A substitutional gold impurity at the zinc site in cubic ZnS (in its lowest form at each charge) was studied in r²SCAN (remark: not checked against measurements), where its relaxation volume (charge -1, Fermi level at the valence band top) equals 5.3 Å³, its relaxation volume (charge -1, Fermi level at the conduction band bottom) equals -4.0 Å³, its slope of the formation energy with tensile biaxial strain in the (001) plane (charge -1, Fermi level at the valence band top) equals -21 meV/% and its slope of the formation energy with tensile strain under uniaxial stress along [110] (charge -1, Fermi level at the valence band top) equals -11 meV/%.
A C atom (bonded to 3 H and N; one of 8 alike) of intact adsorbed Ti(NMe2)4 on Mo(110) with one threefold-site O atom per two top-layer Mo atoms (2×1 periodicity) (coverage 0.89 per nm²) was studied in r2SCAN+rVV10 (remark: at best metastable, as a reacted form is lower), where its shortest bond length C-H equals 1.09 Å, its longest bond length C-H equals 1.10 Å, its bond length C-N equals 1.47 Å and its height above the adsorbate-free surface's top heavy atom equals 1.8 Å.
The iron interstitial in wurtzite BeO was studied in DD-RSH-CAM (remark: a lower state may be missing; not converged with the cell's size; less sure for a partly filled d or f shell; the host's gap may be too wide; the guest may have taken a host atom's site; this method missed its lab check), where its transition level above valence band (0/-2) equals 9.77 eV and its transition level below conduction band (0/-2) equals 1.89 eV.
MgZnO₂ (Pmc21) with 6.25% of the Mg sites occupied by Ce (1.3×10²¹ cm⁻³) (ordered alloy, periodic array of neutral dopants, at the undoped r2SCAN lattice, no spin-orbit coupling) was studied in TASK on r2SCAN geometries (remark: not checked against measurements), where its mean energy of the third-lowest majority-spin Ce f level in the conduction band (above the valence band edge) equals 5.14 eV, its bottom of the third-lowest majority-spin Ce f level in the conduction band (above the valence band edge) equals 4.97 eV, its top of the third-lowest majority-spin Ce f level in the conduction band (above the valence band edge) equals 5.30 eV, its filling of the third-lowest majority-spin Ce f level in the conduction band equals 0.0 % and its share on Ce of the third-lowest majority-spin Ce f level in the conduction band equals 91 %.
Within r²SCAN, ScAl (space group Pm3̄m) (remark: not checked against measurements) is found to have a bulk ballistic conductance per area at 300 K (along [10-1]) of 0.387 ×10¹⁵ S/m².
Within r2SCAN-D4//ωB97X-D3(BJ), the gas-phase dissociative ionization e⁻ + Hf(SiH3)(NMe2)3 → Hf(SiH3)(NMe2)2 + NMe2⁺ (rearranged) + 2 e⁻ (remark: not checked against measurements) is found to have a thermochemical threshold energy at 0 K of 10.14 eV.
CNH(ads) → CN(ads) + H(ads) on RuAl(110) with mixed Al/Ru termination was studied in harmonic transition-state theory on rev-vdW-DF2 (remark: this method missed its lab check on barriers), where its log10 of the forward rate constant in s⁻¹ (200 °C) equals 7.5, its log10 of the forward rate constant in s⁻¹ (300 °C) equals 8.5, its log10 of the forward rate constant in s⁻¹ (400 °C) equals 9.1 and its log10 of the backward rate constant in s⁻¹ (300 °C, per site at unit coverages) equals 6.7.
Within r²SCAN, the Ni_Cu + B_i defect complex in Cu (space group Fm3̄m) (108-site supercell, 3.13 Å apart, sharing 3 host neighbours, B beside 6 Cu) (remark: not checked against measurements; the lone B has another site of nearly the same energy; may not be converged with the k-mesh) is found to have a binding energy (positive if they attract) of -0.019 eV.
Within HSE, interstitial O near the interface of Al2O3 on 4H-SiC(0001) (0.4 Å into the amorphous Al2O3 from interface 2, the C face, (000-1), of 4H-SiC against Al2O3, bonded to 3 Si at charge +2, bonded to 2 Al + 1 C at charge -2) (remark: one site in one model; the defect moves or rebonds away from this site) is found to have a net spin moment (charge state -2) of 0.00 μB, a length of the O atom's shortest bond, to C (charge state -2) of 1.458 Å and an intrinsic atomic orbital (IAO) charge of the O atom (charge state -2) of -0.64 e.
self-trapped holes (a peroxide at charge +2) in amorphous InGaZnO4 (cooled at 3 K/ps) (on atoms within a few Å of an O site at the top of the valence band, originally bonded to Ga at 1.86 Å, Zn at 2.01 Å, Ga at 2.08 Å, Zn at 2.16 Å) was studied in r²SCAN (remark: a learned potential made the glass; not checked against measurements, and a related check on crystals missed; a single hole may be bound too weakly; one site in one model; includes a lasting rearrangement of the glass; the holes would rather be in the valence band), where its effective correlation energy U equals -0.29 eV.
Within rev-vdW-DF2, H* on Si-terminated NiSi₂(111) with I preadsorbed at a coverage of 6.1 nm⁻² (1.15 nm² cell) is found to have a net Bader charge on the adsorbate of -0.58 e, a work function change on adsorption of -0.02 eV and a highest harmonic wavenumber of the adsorbate of 2057 cm-1.
A substitutional germanium impurity at the silicon site neighboring the copper interstitial in α-quartz SiO₂ (charge 0, spin 1/2, about C1 symmetry, nucleus: Cu with 2 O at 1.93 to 1.98 Å and 1 Ge at 2.33 Å, part of the defect and with the most spin) was studied in r2SCAN on HSE06 geometries (remark: not checked against measurements; this charge is never the stable one), where its quadrupole coupling eQVzz/h of ⁶³Cu equals 30.5 MHz.